Simulation summary

α-cristobalite SiO2(101) with 4.9 single silanols per nm², band of the C-H stretch of CH2 bonded to C and N (the 3rd highest in wavenumber of 3 such; 2 modes per cell) at the reacting site after the step O-H* + SiMe3(NC4H8) → O-SiMe2(NC4H8)* + CH4, 1.6 nm² cell
functional: DFT-PBEsol
remark: such values missed their lab check in r2SCAN+rVV10; the product may have lower forms
harmonic vibrational frequency (intensity-weighted average): 2896 cm-1

amorphous InGaZnO₄ slab bearing 6.9 OH per square nanometer of surface, band of the symmetric Si-O stretch of O bonded to Ga and Si (mixed with the Ga-O stretch of O bonded to Ga and Si; one mode per cell) at the reacting site after the step O-H* + O-SiH2(NHtBu)* → (O)2SiH2* + tBuNH2 (earlier: SiH2(NHtBu)2 binds at O-H and loses NHtBu as tBuNH2), 1.2 nm² cell
functional: rev-vdW-DF2
remark: such values missed their lab check in r2SCAN+rVV10; one small patch, and a learned potential made the glass; the product may have lower forms
harmonic vibrational wavenumber ν̃: 917 cm-1

clean Si0.75Ge0.25(001)-2×1, band of the antisymmetric As-H stretch of AsH2 bonded to Si (one mode per cell) at the reacting site after the step AsH3(g) → AsH2* + H* (at the two atoms of one dimer (bare Si and bare Si)), 2.4 nm² cell
functional: DFT-PBEsol
remark: the product may have lower forms
harmonic vibrational wavenumber ν̃: 2070 cm-1

HfZrO4 (Pc), Sc on Hf's site next to Si on Hf's site, polar orthorhombic phase, Hf and Zr in alternate (001) planes, charge -1, C1 symmetry, local vibrational mode: the 2nd highest of 3, mainly a stretch of O-Si
functional: DFT-r2SCAN
remark: its lab check passed, but had no case like this; the structure may be metastable in r2SCAN
ω_harm: 874 cm-1
harmonic frequency with the defect's ²⁸Si replaced by ³⁰Si: 867 cm-1
harmonic LVM frequency with one ¹⁶O located 1.65 Å from the defect Si replaced by ¹⁸O: 846 cm-1